compound, symmetry, theory, surface energy [J/m²]
NaTl4In5Se10(0001) surface, R-3m, r2SCAN+rVV10, 0.35